Simulation summary

| Formula | Space group | Case | Theory | Remark | Result |
|---|---|---|---|---|---|
| polar orthorhombic (Pca21) HfO2 with Be on 3.12% of the cation sites and compensating vacancies on 1.56% of the O sites | - | (111) film at -2% biaxial strain, one quasi-random Hf31BeO63 cell, lowest unconstrained path found for polarization reversal in 32 formula units | PBEsol | not checked against measurements | transition-state energy for polarization switching, relative to the initial polar state 32.7 meV per formula unit |
| initially bare hexagonal La2O3(0001), after replacing 3.3 O per nm² by 2 F each | - | reaction O(surface) + F2(g) → 2 F(surface) + 1/2 O2(g), 1.20 nm² cell | HSE06//r2SCAN+rVV10 | not checked against measurements; a rebuilt layer, which a real surface needn't reach | integral reaction energy at this coverage, averaged from zero coverage -6.47 eV |
| wurtzite ZnS with Ca on 33.3% of the cation sites | - | stress-free, one quasi-random Zn32Ca16S48 cell | HSE06 | not checked against measurements | open-circuit longitudinal sound velocity along the c axis 4.77 km/s |
| As2Se3 | No. 12 | Ni_i defect | HSE06 | - | nearest-neighbour Ni–As distance, charge state +2 2.48 Å |
| the reaction CH3N(CH3)CH2CH2NCH3* → CH3N(CH3)CH2CH2NCH2* + H* on Al-terminated Ni2Al3(10-11) | - | - | optB88-vdW//rev-vdW-DF2 | the same calculation in rev-vdW-DF2 missed its lab check; the barrier may be too low, as DFT didn't follow the whole path | activation energy from the adsorbed reactant 1.04 eV |
| beta-Si3N4 | P63/m | P on Si's site next to Ti on Si's site, charge -2, C1 symmetry, local vibrational mode: the only one found about its light atoms, mostly of atoms other than the defect's P, in a phonon gap | HSE06 at r2SCAN's lattice | its lab check passed, but had no case like this | harmonic wavenumber 807 cm-1 |
| fluorinated monoclinic HfO2(-111), with 18.3 F per nm² | - | ligand transfer F* + HBr → Br* + HF, which hands Br to a top Hf atom (originally bonded to 5 F and 3 O), 1.31 nm² cell | rev-vdW-DF2//r2SCAN+rVV10 | not checked against measurements; the starting site has a lower form; the surface is metastable, as it has a lower form | reactant adsorption energy before reaction (negative means binding) -0.25 eV; reaction energy from the separated reactants to the separated products, in the surface's lowest form found 0.47 eV |
| clean TiN(100) | - | reaction MeOH → OMe* + H* (dissociative adsorption), 1.16 nm² supercell | rev-vdW-DF2//r2SCAN+rVV10 | not checked against measurements; its electronic state is in doubt | reactant adsorption energy (negative if bound) -0.73 eV; reaction energy relative to the separated reactants -0.62 eV; energy change from the separated reactants to the product, at the best site located -0.94 eV |
| IrSi | No. 62 | helium interstitial migration, the diffusing helium pushes a host silicon atom off its site and takes its place along the way | r2SCAN | not checked against measurements; one hop wasn't confirmed by a DFT saddle, so a barrier may be higher | classical energy barrier to three-dimensional migration (no ZPE) 1.57 eV; migration energy for three-dimensional diffusion including zero-point energy 1.50 eV |
| amorphous mixed oxide of indium, gallium and zinc in the atomic proportions 1:3:2 | - | Ga atom (bonded to 5 O; 3.41 Å from the defect) at an O vacancy holding one H (charge +1; as H on metal; the missing O was bonded to 1 Ga and 3 Zn; nearest metals Zn at 1.9 Å, Zn at 1.9 Å, Ga at 2.4 Å, Zn at 3.0 Å and Ga at 3.4 Å) | r2SCAN | such values missed their lab check; a learned potential made the glass | C_Q(⁷¹Ga) -8.6 MHz; quadrupole asymmetry parameter η 0.84 |
| reaction Si2H6* → 2 SiH3* on Ni/Si-terminated NiSi(111) precovered with 1.3 iPr-amd per nm² | - | 1.54 nm² cell, iPr-amd: N,N'-diisopropylacetamidinate | optB88-vdW//rev-vdW-DF2 | the same calculation in rev-vdW-DF2 missed its lab check on clean surfaces' barriers | transition-state energy relative to the separately adsorbed products 2.00 eV |
| Si diffusion along the Σ19 (116)[1-10] symmetric tilt grain boundary in bcc Mo | - | - | PBEsol | the same calculation in r2SCAN missed its lab check | migration energy of the substitutional silicon–molybdenum vacancy complex along [1-10] 1.16 eV; E_m^[1-10] (Si interstitial/interstitialcy) 1.19 eV |
| As on Ga's site with added H near the interface of Al2O3 on cation-terminated In0.5Ga0.5As(001) | - | 3.1 Å deep in In0.5Ga0.5As, from interface 1 at its cation-terminated top (001) face bordering Al2O3 | TASK | one site in one model; a metastable level in HSE06; the passivant doesn't stay bonded at the defect; its depth differs with its charge; the same calculation in HSE06 missed its lab check | defect transition level (+1/0) above E_V of In0.5Ga0.5As 0.81 eV |
| tetragonal TiSrO3 | - | Ir_Ti defect, charge 0, spin 1/2, about C1 symmetry, nucleus: O with 1 Ir at 1.95 Å, 1 Ti at 2.00 Å and 3 Sr at 2.65 to 2.77 Å, 1.95 Å from the atom with the most spin | r2SCAN on HSE06 geometries | some of the distortion may be the host's own; in a test radical the isotropic part was over 25% off the all-electron value | ¹⁷O isotropic hyperfine coupling constant -12.4 MHz; anisotropic ¹⁷O hyperfine coupling constant b (A∥ = a + 2b) -15.6 MHz |
| gas-phase silylation Cu(hfac)(cod) + SiH4 → Cu(SiH3)(cod) + Hhfac | - | Hhfac: hexafluoroacetylacetone (enol), cod: 1,5-cyclooctadiene, hfac: hexafluoroacetylacetonate | ωB97M-V//ωB97X-D3(BJ) | not checked against measurements; the saddle lies below the separated products | singlet TS enthalpy relative to isolated reactants (T = 298 K) 122.0 kJ mol⁻¹ |
| monoclinic ZrO2 | No. 14 | Al_Zr-C_O, charge +1, on the O site with 3 Zr at 2.05 to 2.16 Å, atom: Al with 4 O at 1.83 to 1.94 Å and 1 C at 1.92 Å, part of the defect | HSE06 ΔSCF on r2SCAN geometries | such values missed their lab check, which had only other elements | Al 2p core-level shift with respect to Al_Zr in the -1 charge state -1.00 eV |